Computed values

At the PBEsol+DMFT level, Ti2Ni (I4/mcm) shows a computed band gap E_g of 0.00 eV.